First-principles data

MnPd6Al (P4/mmm)
functional: r²SCAN
Fermi-level DOS projected onto Mn 3d orbitals (per eV per Mn atom): 0.28
Fermi-level DOS projected onto Pd 4d orbitals (per eV per Pd atom): 0.82
Fermi-level DOS projected onto Al 3p orbitals (per eV per Al atom): 0.15

FeHfZr (No. 12)
functional: r²SCAN
Fermi-level DOS projected onto Hf 5d orbitals (per eV per Hf atom): 0.59
Fermi-level DOS projected onto Zr 4d orbitals (per eV per Zr atom): 0.77
Fermi-level DOS projected onto Fe 3d orbitals (per eV per Fe atom): 0.54

Mo3Nb2Ta2 (No. 166)
functional: r²SCAN
Fermi-level DOS projected onto Ta 5d orbitals (per eV per Ta atom): 0.84
Fermi-level DOS projected onto Nb 4d orbitals (per eV per Nb atom): 0.71
Fermi-level DOS projected onto Mo 4d orbitals (per eV per Mo atom): 0.54

Mo2Ta (No. 139)
functional: r²SCAN
Fermi-level DOS projected onto Ta 5d orbitals (per eV per Ta atom): 0.29
Fermi-level DOS projected onto Mo 4d orbitals (per eV per Mo atom): 0.28

AgGa2Al3 (C2/m)
functional: r²SCAN
Fermi-level DOS projected onto Ag 4d orbitals (per eV per Ag atom): 0.072
Fermi-level DOS projected onto Ga 4s orbitals (per eV per Ga atom): 0.13
Fermi-level DOS projected onto Ga 4p orbitals (per eV per Ga atom): 0.31
Fermi-level DOS projected onto Al 3p orbitals (per eV per Al atom): 0.24

Ca2MgScSe4 (No. 10)
functional: r²SCAN
Fermi-level DOS projected onto Ca 3d orbitals (per eV per Ca atom): 0.28
Fermi-level DOS projected onto Sc 3d orbitals (per eV per Sc atom): 1.76
Fermi-level DOS projected onto Se 4p orbitals (per eV per Se atom): 0.034

Al6LaPd (No. 123)
functional: r²SCAN
Fermi-level DOS projected onto La 5d orbitals (per eV per La atom): 0.30
Fermi-level DOS projected onto La 4f orbitals (per eV per La atom): 0.13
Fermi-level DOS projected onto Pd 4d orbitals (per eV per Pd atom): 0.050
Fermi-level DOS projected onto Al 3p orbitals (per eV per Al atom): 0.18

SiYZr (No. 129)
functional: r²SCAN
Fermi-level DOS projected onto Y 4d orbitals (per eV per Y atom): 0.74
Fermi-level DOS projected onto Zr 4d orbitals (per eV per Zr atom): 1.00
Fermi-level DOS projected onto Si 3p orbitals (per eV per Si atom): 0.21

Pt9SnZn2 (No. 123)
functional: r²SCAN
Fermi-level DOS projected onto Pt 5d orbitals (per eV per Pt atom): 0.79
Fermi-level DOS projected onto Zn 3d orbitals (per eV per Zn atom): 0.015
Fermi-level DOS projected onto Sn 5s orbitals (per eV per Sn atom): 0.15
Fermi-level DOS projected onto Sn 5p orbitals (per eV per Sn atom): 0.17

DyCu4Al8 (I4/mmm)
functional: r²SCAN
Fermi-level DOS projected onto Dy 5d orbitals (per eV per Dy atom): 0.57
Fermi-level DOS projected onto Cu 3d orbitals (per eV per Cu atom): 0.068
Fermi-level DOS projected onto Al 3p orbitals (per eV per Al atom): 0.18

In3La3Pd2Zn (No. 189)
functional: r²SCAN
Fermi-level DOS projected onto La 5d orbitals (per eV per La atom): 0.62
Fermi-level DOS projected onto La 4f orbitals (per eV per La atom): 0.077
Fermi-level DOS projected onto Pd 4d orbitals (per eV per Pd atom): 0.11
Fermi-level DOS projected onto Zn 3d orbitals (per eV per Zn atom): 0.007
Fermi-level DOS projected onto In 5s orbitals (per eV per In atom): 0.028
Fermi-level DOS projected onto In 5p orbitals (per eV per In atom): 0.42

Pt3Rh3Sn2 (No. 47)
functional: r²SCAN
Fermi-level DOS projected onto Rh 4d orbitals (per eV per Rh atom): 0.94
Fermi-level DOS projected onto Pt 5d orbitals (per eV per Pt atom): 0.46
Fermi-level DOS projected onto Sn 5s orbitals (per eV per Sn atom): 0.16
Fermi-level DOS projected onto Sn 5p orbitals (per eV per Sn atom): 0.076